Computed values

## an O vacancy in a stack of amorphous Al2O3 between Pt(111) electrodes, 5.6 Å from the electrode's outer plane at interface 1, in the amorphous Al2O3, at a site bonded to 4 Al, 9.9×10¹³ per cm²
HSE06 results
remark: one site in one model; the defect moves or rebonds away from this site; only metastable here; run without spin
charge state adopted at the electrode's Fermi energy: 2 e
ΔN_Bader of the electrode due to the defect (positive for electrons gained): 1.07
smallest Al-Al separation across the vacancy: 2.90 angstrom

## Si(100)-(2×1), with one H on each dimer atom, reaction Si-H* + SiCl4 → Si-SiCl3* + HCl, 1.18 nm² cell
rev-vdW-DF2//r2SCAN+rVV10 results
remark: r2SCAN+rVV10 missed its lab check on barriers; other bonds change too
activation energy from the adsorbed state: 1.84 eV
ETS relative to the separated reactants: 1.54 eV
largest barrier from a minimum on the path itself: 1.94 eV

## gaseous Pt(SiH3)2(acac)2, acac: acetylacetonate
ωB97X-D3(BJ) results
electric dipole magnitude: 3.32 D

## the gas-phase ligand exchange SiH2I2 + AlCl3 → SiHClI2 + AlHCl2
ωB97X-D3(BJ) results
Si-Cl bond length in the first product (bond formed by the reaction): 2.03 angstrom
Mayer bond order of the first product's new silicon–chlorine bond: 1.21
Hirshfeld partial charge on the Si atom of the first product: 0.25 e
Al-H distance (new bond, second product): 1.56 angstrom
MBO of the newly formed Al–H bond in product 2: 0.96
Hirshfeld partial charge q(Al) in the second product: 0.54 e

## amorphous In-Zn-O with In:Zn = 5:1, In atom (bonded to 5 O and 1 H; to 5 O without the defect; 2.00 Å from the defect) at an O vacancy holding one H (charge +1; as H on metal; the missing O was bonded to 4 In; nearest metals In at 2.2 Å, In at 2.3 Å, In at 2.5 Å, In at 2.7 Å and Zn at 2.9 Å)
HSE06 on r2SCAN geometries results
remark: such values missed their lab check, which had only other elements; a learned potential made the glass
¹¹⁵In quadrupolar coupling constant C_Q: -64 MHz

## a-InGaZnO4 cooled at a rate of 3 × 10¹² K/s, O atom (bonded to 2 Ga and 1 Zn; 3.74 Å from the defect) at an O vacancy holding two H (charge 0; as two H on metals; the missing O was bonded to 1 In, 1 Ga and 1 Zn; nearest metals Zn at 2.1 Å, In at 2.1 Å, Zn at 2.7 Å, Ga at 3.0 Å and Ga at 3.1 Å)
HSE06 on r2SCAN geometries results
remark: such values missed their lab check; a learned potential made the glass
nuclear quadrupole coupling constant C_Q of ¹⁷O: 4.74 MHz

## monoclinic HfO2 (P21/c), Pd on Hf's site, in its lowest form at each charge
r²SCAN results
remark: not checked against measurements
Ω_rel for q = -2 with EF at the valence-band maximum: 5.8 Å3
relaxation volume in charge state -2 with the Fermi level at the conduction band minimum: 4.1 Å3
gradient of formation energy against tensile biaxial strain, (001) plane, charge -2, p-type limit (EF at VBM): -189 meV/%
formation energy change per unit tensile strain under [100] uniaxial stress, q = -2, EF at the valence band maximum: -83 meV/%

## amorphous In-Ga-O with In:Ga = 1:2, Ga atom (neighbours O at 1.88, 1.94, 2.11 and 2.12 Å; nearest metal Ga at 2.87 Å; 1.88 Å from the defect) with the most spin in its sphere at an O vacancy (charge +1; the missing O was bonded to 2 In and 1 Ga; nearest metals Ga at 1.9 Å, In at 2.7 Å, Ga at 3.0 Å, Ga at 3.2 Å and In at 3.2 Å)
HSE06 on r2SCAN geometries results
remark: a learned potential made the glass; it may ionize in a larger cell; this form is never the stable one in HSE06
s-channel spin population in the atom's projector augmented-wave sphere: 0.206 electrons
p-electron spin moment of the atom within its PAW sphere: 0.117 electrons
local d spin magnetization in the PAW sphere: 0.000 electrons

## gas-phase reaction Si(NCO)(NMe2)3 → Si(NMe2)3 + NCO
CCSD(T)//PBE0-D3(BJ) results
remark: not checked against measurements
bond dissociation enthalpy (BDE) at 298 K: 530.2 kJ mol⁻¹

## reaction SiH2Cl2* → SiH2Cl* + Cl* on Ni/Si-terminated NiSi(111) precovered with 1.9 acac per nm², 1.54 nm² cell, acac: acetylacetonate
RPBE//rev-vdW-DF2 results
remark: the reactant is unbound in this method, so this means little
activation energy (Ea) relative to the adsorbed reactant state: 0.18 eV

## the gas-phase dissociative ionization e⁻ + CoCp(CO) → CoCp + CO⁺ + 2 e⁻
PBE0-D3(BJ)//ωB97X-D3(BJ) results
remark: not checked against measurements
Eth (thermochemical, 0 K): 16.07 eV

## gas-phase dissociative electron attachment e⁻ + Si(NEt2)(OMe)3 → Si(OMe)3 + NEt2⁻
PBE0-D3(BJ)//ωB97X-D3(BJ) results
remark: not checked against measurements
Eth (thermochemical, 0 K): 3.54 eV